First-principles data

Q: What does rev-vdW-DF2 on r2SCAN+rVV10 geometries give for one CO molecule in a-GeSe2 (at one cell's bottleneck, centred 2.44 Å from the nearest atom of the undisturbed glass, closest contact C to Se 2.56 Å) (remark: not checked against measurements; a learned potential made the glass; a lower path may be missing)?
A: The bottleneck energy of the easiest permeation path through the glass, relative to the permeant in vacuum is 0.74 eV.

Task: estimate the r2SCAN+rVV10 result for one H2 molecule in a-GeO2 (at one cell's bottleneck, in a ring of 9 Ge and 9 O atoms, centred 2.29 Å from the nearest atom of the undisturbed glass, closest contact H to O 2.42 Å) (remark: not checked against measurements; a learned potential made the glass; the top is approximate, as no saddle converged).
Answer: bottleneck energy of the easiest permeation path through the glass, relative to the permeant in vacuum 0.20 eV, overall diffusion barrier along the optimal minimum-energy path (MEP) through the glass, referenced to the lowest-energy site 0.35 eV and zero-point energy (ZPE) correction to the energy barrier for permeation 0.09 eV

Q: What does r2SCAN on r2SCAN+rVV10 geometries give for one Cl2 molecule in bond-switch-generated a-SiO2 of normal density (at one cell's bottleneck, in a ring of 8 Si and 8 O atoms, centred 2.34 Å from the nearest atom of the undisturbed glass, closest contact Cl to O 2.75 Å) (remark: not checked against measurements; the glass is a bond-switching model)?
A: The bottleneck energy of the easiest permeation path through the glass, relative to the permeant in vacuum is 1.05 eV and the overall diffusion barrier along the optimal minimum-energy path (MEP) through the glass, referenced to the lowest-energy site is 1.12 eV.

Q: What does rev-vdW-DF2 on r2SCAN+rVV10 geometries give for one H2 molecule in a-SnO2 (at one cell's bottleneck, in a ring of 4 Sn and 4 O atoms, centred 1.6 Å from the nearest atom of the undisturbed glass, closest contact H to O 1.79 Å) (remark: not checked against measurements; a learned potential made the glass; for the intact gas, which may also react with the glass)?
A: The bottleneck energy of the easiest permeation path through the glass, relative to the permeant in vacuum is 2.96 eV and the overall diffusion barrier along the optimal minimum-energy path (MEP) through the glass, referenced to the lowest-energy site is 3.08 eV.

Task: estimate the PBE0-D3(BJ) on r2SCAN+rVV10 geometries result for one NH3 molecule in BSG oxide with a 4:15 B-to-Si atomic ratio (simulation cell Si30B8O72) (at one cell's bottleneck, in a ring of 7 Si, 1 B and 8 O atoms, centred 2.19 Å from the nearest atom of the undisturbed glass, closest contact H to O 2.04 Å) (remark: not checked against measurements; the glass is a bond-switching model; a lower path may be missing).
Answer: bottleneck energy of the easiest permeation path through the glass, relative to the permeant in vacuum 0.88 eV and overall diffusion barrier along the optimal minimum-energy path (MEP) through the glass, referenced to the lowest-energy site 1.95 eV

Q: What does r2SCAN+rVV10 give for one Kr atom in a-InGaZnO4 (at one cell's bottleneck, centred 1.62 Å from the nearest atom of the undisturbed glass, closest contact Kr to Zn 2.59 Å) (remark: not checked against measurements; a learned potential made the glass; bonds of the glass change; a lower path may be missing)?
A: The bottleneck energy of the easiest permeation path through the glass, relative to the permeant in vacuum is 4.42 eV, the overall diffusion barrier along the optimal minimum-energy path (MEP) through the glass, referenced to the lowest-energy site is 2.58 eV and the zero-point energy (ZPE) correction to the energy barrier for permeation is 0.02 eV.

Q: What does r2SCAN+rVV10 give for one CH4 molecule in a-GeS2 (at one cell's bottleneck, centred 2.38 Å from the nearest atom of the undisturbed glass, closest contact H to S 2.37 Å) (remark: not checked against measurements; a learned potential made the glass; the top is approximate, as no saddle converged)?
A: The bottleneck energy of the easiest permeation path through the glass, relative to the permeant in vacuum is 0.85 eV, the overall diffusion barrier along the optimal minimum-energy path (MEP) through the glass, referenced to the lowest-energy site is 1.08 eV and the zero-point energy (ZPE) correction to the energy barrier for permeation is 0.09 eV.

Task: estimate the PBE0-D3(BJ) on r2SCAN+rVV10 geometries result for one Ar atom in a-Y2Si2O7 (at one cell's bottleneck, in a ring of 3 Y, 3 Si and 6 O atoms, centred 1.81 Å from the nearest atom of the undisturbed glass, closest contact Ar to O 2.54 Å) (remark: not checked against measurements; a learned potential made the glass; bonds of the glass change).
Answer: bottleneck energy of the easiest permeation path through the glass, relative to the permeant in vacuum 4.09 eV and overall diffusion barrier along the optimal minimum-energy path (MEP) through the glass, referenced to the lowest-energy site 3.73 eV

Q: What does rev-vdW-DF2 on r2SCAN+rVV10 geometries give for one N2 molecule in a-SiOₓ (x = 1.5, Si44O66 model) (at one cell's bottleneck, in a ring of 6 Si and 6 O atoms, centred 1.96 Å from the nearest atom of the undisturbed glass, closest contact N to O 2.44 Å) (remark: not checked against measurements; the glass is a bond-switching model)?
A: The bottleneck energy of the easiest permeation path through the glass, relative to the permeant in vacuum is 1.69 eV and the overall diffusion barrier along the optimal minimum-energy path (MEP) through the glass, referenced to the lowest-energy site is 2.01 eV.

Q: What does rev-vdW-DF2 on r2SCAN+rVV10 geometries give for one He atom in amorphous Y2O3 (at one cell's bottleneck, in a ring of 3 Y and 3 O atoms, centred 1.68 Å from the nearest atom of the undisturbed glass, closest contact He to O 2.08 Å) (remark: not checked against measurements; a learned potential made the glass; bonds of the glass change)?
A: The bottleneck energy of the easiest permeation path through the glass, relative to the permeant in vacuum is 1.49 eV and the overall diffusion barrier along the optimal minimum-energy path (MEP) through the glass, referenced to the lowest-energy site is 1.31 eV.

Q: What does rev-vdW-DF2 on r2SCAN+rVV10 geometries give for one Xe atom in hydrogenated amorphous silicon carbide (SiC:H) with 42% H (modelled as Si40C44H60) (at one cell's bottleneck, in a ring of 9 Si and 9 C atoms, centred 1.31 Å from the nearest atom of the undisturbed glass, closest contact Xe to H 2.27 Å) (remark: not checked against measurements; the glass is a bond-switching model)?
A: The bottleneck energy of the easiest permeation path through the glass, relative to the permeant in vacuum is 3.58 eV and the overall diffusion barrier along the optimal minimum-energy path (MEP) through the glass, referenced to the lowest-energy site is 3.97 eV.

Q: What does r2SCAN on r2SCAN+rVV10 geometries give for one Ar atom in amorphous MgAl2O4 (at one cell's bottleneck, in a ring of 4 Al, 1 Mg and 5 O atoms, centred 1.36 Å from the nearest atom of the undisturbed glass, closest contact Ar to O 2.37 Å) (remark: not checked against measurements; a learned potential made the glass; bonds of the glass change; a lower path may be missing)?
A: The bottleneck energy of the easiest permeation path through the glass, relative to the permeant in vacuum is 5.15 eV and the overall diffusion barrier along the optimal minimum-energy path (MEP) through the glass, referenced to the lowest-energy site is 2.88 eV.

Task: estimate the rev-vdW-DF2 on r2SCAN+rVV10 geometries result for one triplet O2 molecule in amorphous Ta2O5 (remark: not checked against measurements; a learned potential made the glass; the search can miss sites where the gas takes an electron or reacts; in some cells the barrier is only a lower bound for its path, or one of the path's saddles is unconfirmed, so the barrier may be too low, or a lower path may be missing, or the gas only turns or shifts at the saddle, or the top is approximate, as no saddle converged).
Answer: median Ea for permeation (highest transition state on the easiest route through the glass vs. the free gas, n = 5 cells) 2.15 eV and migration barrier from the lowest-energy site to the highest saddle point on the most favorable path through the glass, median across 5 simulation cells 2.03 eV

Task: estimate the rev-vdW-DF2 on r2SCAN+rVV10 geometries result for one NH3 molecule in amorphous SiO2 with one OH group per six Si atoms (Si36O75H6 model) (at one cell's bottleneck, centred 2.04 Å from the nearest atom of the undisturbed glass, closest contact H to O 2.18 Å) (remark: not checked against measurements; the glass is a bond-switching model; one of the path's saddles is unconfirmed, so the barrier may be too low; a lower path may be missing).
Answer: bottleneck energy of the easiest permeation path through the glass, relative to the permeant in vacuum 0.00 eV and overall diffusion barrier along the optimal minimum-energy path (MEP) through the glass, referenced to the lowest-energy site 0.84 eV